Calculations on orthorhombic HgP$_2$ (space group Pna2$_1$) with r²SCAN yield a mercury 5d occupation number per atom of 9.9, a Hg 5d-band center vs. VBM (occupied states) of -7.10 eV, a phosphorus 3p occupation number per atom of 3.7 and a P 3p-band center vs. VBM (occupied states) of -3.79 eV.

With r²SCAN, we obtain for rhombohedral SrPdPt$_2$ (space group R$\bar{3}$m) (remark: metallic, and in good metals electrons carry most of the heat) a bulk/shear modulus ratio of 2.42, a longitudinal sound velocity v$_L$ of 4.10 km/s, a transverse acoustic velocity of 2.11 km/s, a mean sound speed of 2.37 km/s, a Debye characteristic temperature of 263 K and a minimum lattice thermal conductivity κ$_{min}$ of 0.65 W m⁻¹ K⁻¹.

With r2SCAN+rVV10, we obtain for orthorhombic Sr$_2$GaAsSe$_5$ (space group Cmc2$_1$) a mass density of 5.15 g/cc.

Calculations on monoclinic Tl$_2$Cu$_2$ZrSe$_4$ (space group C2/m) with r²SCAN yield an E_above_hull of 3 meV atom⁻¹, a cohesive energy (E$_{coh}$) of 3.88 eV atom⁻¹, a mass density of 7.36 g/cc and a formation energy per atom including spin-orbit coupling of -0.760 eV atom⁻¹.